RPBE on rescaled rev-vdW-DF2 geometries predicts that outward diffusion of O at the Ni-terminated δ-Ni2Si(100) surface (axes b < a < c, the most weakly bound atom of an adsorbed layer of 5.7 O atoms/nm² (3 per cell), with the others left on the surface, from its most stable site 2.15 to 4.3 Å deep to that up to 2.15 Å deep) (remark: not checked against measurements; a whole plane shifted sideways, so it may depend on the slab's size) has an overall electronic energy barrier (w/o ZPVE) of 1.06 eV.
ωB97M-V//ωB97X-D3(BJ) gives the reactant complex of the gas-phase ligand exchange Cu(iPr-amd) + SiH3N(CH3)2 → Cu(N(CH3)2) + SiH3N(C(CH3)(NCH(CH3)2))(CH(CH3)2) (singlet; iPr-amd: N,N'-diisopropylacetamidinate) (remark: not checked against measurements) an enthalpy relative to the separated reactants at 298 K of -115.7 kJ mol⁻¹.
r²SCAN+rVV10 gives the etch step *ReF3 + *F → ReF4(g) (the Re is an adatom, and takes F from the terrace) on Re(0001) with 8.6 F/nm² on the terrace (A = 1.05 nm² per surface cell) an interatomic Re-F distance in the activated complex (bond made by the reaction) of 2.28 Å, an interatomic Re-F distance in the activated complex (bond cleaved by the reaction) of 2.91 Å and a lower bound on the barrier's imaginary frequency along the reaction coordinate at the transition state of 146 1/cm.
r²SCAN + transition-state theory with a kT/h prefactor predicts that a regular Si-O bond near the interface of orthorhombic Hf0.5Zr0.5O2(100) on amorphous SiO2 (0.6 Å into the amorphous SiO2 from interface 1, total charge 0, reaction: among the atoms of Si-O + HF, a step that breaks Hf-O, Hf-O, Si-O, Si-F and O-H and forms Hf-O, Hf-O, Si-F, Si-O and O-H) (remark: one path at one site in one model; a more direct path may be much lower; may include a change elsewhere in the stack; more than one step, with one saddle converged; not checked against measurements) has a log₁₀ of the forward reaction rate (s⁻¹) including zero-point energy at 125 °C of -13.6, a log₁₀ of the forward reaction rate (s⁻¹) including zero-point energy at 400 °C of -2.5, a log10(k_rev/s⁻¹) with zero-point energy correction at 125 °C of 10.8 and a log10(k_rev/s⁻¹) with zero-point energy correction at 400 °C of 11.9.
harmonic transition-state theory on r²SCAN+rVV10//rev-vdW-DF2 gives MoO₂(CH₃)Br* dissociation into MoO₂Br* and CH₃* on Mo(321) (remark: the same calculation in rev-vdW-DF2 missed its lab check on barriers; further bonds break past the saddle) a lg(k_fwd/s⁻¹) at 200 °C of 9.8, a lg(k_fwd/s⁻¹) at 300 °C of 10.3, a lg(k_fwd/s⁻¹) at 400 °C of 10.7 and a log10(k_rev/s⁻¹) at 300 °C, per site at unit coverages of 3.5.
r²SCAN-D4//ωB97X-D3(BJ) gives F atom loss from gaseous SnF₂(NH₂) to form SnF(NH₂) (remark: not checked against measurements) a bond dissociation energy D_0 of 3.14 eV.
PW6B95-D3(BJ)//ωB97X-D3(BJ) predicts that the ligand redistribution MoO₂Br₂(g) + SiH₂Cl₂(g) → MoO₂BrCl(g) + SiH₂BrCl(g) (remark: not checked against measurements) has a ΔH‡(298 K) relative to separated reactants on the singlet surface of 98.1 kJ mol⁻¹.
r²SCAN with half a core hole gives an O atom (neighbours Zn at 1.98 Å (which has 4 O), In at 2.09 Å (5 O), In at 2.16 Å (5 O), In at 2.16 Å (5 O)) in InGaZnO₄ in the amorphous phase (quenched, defect-free, sample ID 1, 1 eV broadening applied, energy calibrant: measured ZnO peak) (remark: such values missed their lab check; a learned potential made the glass) an oxygen K-edge XAS onset (0.25 Mb cross-section threshold) of 531.77 eV, an O K-edge absorption centroid position in the 528–548 eV window of 538.85 eV, an O K-edge XAS peak position (1st of 5 peaks) of 533.4 eV, an E_peak (O K-edge XAS, 2nd of 5 peaks) of 536.3 eV, an energy of the 3rd of 5 peaks in the O K-edge XAS spectrum of 539.5 eV and an O K-edge XAS peak position (4th of 5 peaks) of 541.8 eV.
PBE0-D3(BJ)//ωB97X-D3(BJ) predicts that the gas-phase dissociative ionization e⁻ + BCl(OH2) → B(OH2) + Cl⁺ + 2 e⁻ (remark: not checked against measurements) has a 0 K thermochemical threshold energy of 18.00 eV.
optB88-vdW//r²SCAN+rVV10 predicts that H2 adsorbed on amorphous HfO₂ substrate (OH coverage 6.7 nm⁻²) on which Mo(CO)₆ has reacted to give surface-bound Mo(CO)₅ and free CO (slab cell with a surface area of 1.19 nm²) (remark: not checked against measurements; one patch of a glass that a learned potential made) has a molecular E_ads, negative for exothermic adsorption of -0.14 eV.
transition-state theory on RPBE with PBEsol's prefactor gives a single Mo adatom on the W(110) surface whose outermost layer is one-quarter Cr (remark: not checked against measurements; the slab's magnetism may be an artefact; the added element's arrangement is assumed) a Γ_hop per path in the easiest direction at 25 °C of 9.6e-09 s⁻¹, a Γ_hop per path in the easiest direction at 100 °C of 0.00012 s⁻¹, a Γ_hop per path in the easiest direction at 250 °C of 5.4 s⁻¹ and a Γ_hop per path in the easiest direction at 400 °C of 2100 s⁻¹.
ωB97M-V/SMD//B3LYP-D4 predicts that the third transition state in the aqueous cleavage of the Ge-Si bond of Ge(SiH3)F2-SiH3 (a cluster model of SiGe) by F⁻ (3 further explicit waters, etchant at 1 mol/L, associative path; at this point: Ge-Si breaks) has a Wiberg index of the scissile Ge–Si bond to the leaving group of 0.14, a q_IAO(central Ge) of 1.39 e and an IAO partial charge of the leaving silicon atom of -0.26 e.
B3LYP-D4/C-PCM with 12 explicit outer waters gives [TiF₅(OH)]²⁻ in aqueous solution (singlet with an octahedral ligand arrangement) a mean bond length ⟨Ti–F⟩ of 1.912 Å, a d_avg(Ti–OH) of 1.856 Å, a number of H-bonds donated to outer-shell waters of 1 and a number of H-bonds accepted from outer-shell waters of 8.
DFT (r2SCAN) predicts that an isolated [100] nanowire with a diameter of 0.57 nm, made of Mo₂N [I4₁/amd, No. 141] (9 atoms per unit cell, composition Mo₆N₃) has a fraction of bulk bonds broken in the ideal cut (bond cutoff 2.51 Å) of 28 % and a ratio of undercoordinated to total atoms N_uc/N_tot for the ideal bulk truncation of 78 %.
DFT (r2SCAN) gives an O atom (bonded to 4 In; 3.05 Å from the defect) at interstitial H (charge -1; as H on metal; nearest metals Zn at 1.6 Å, Zn at 1.7 Å, In at 2.9 Å, In at 3.1 Å and Zn at 3.3 Å) in amorphous 2:1:3 indium-gallium-zinc oxide (remark: such values missed their lab check; a learned potential made the glass; usually not the lowest form at this charge) a ¹⁷O QCC (C_Q) of -1.16 MHz and an electric-field-gradient (EFG) asymmetry η of 0.81.
r²SCAN+rVV10 predicts that the etch step (*O)2Si(OH)2 + H2O(g) → (*O)Si(OH)3 + *OH (H2O breaking the Si-O back bond) on α-quartz SiO₂(0001) with 9.7 geminal OH groups per nm² (A = 1.44 nm² per surface cell) (remark: not checked against measurements) has an adsorption energy before reaction (negative if bound) of -0.53 eV, an energy of reaction, separated reactants to product of 0.23 eV and a best-site reaction energy, ΔE_r, with the separated reactants as the zero of energy of 0.05 eV.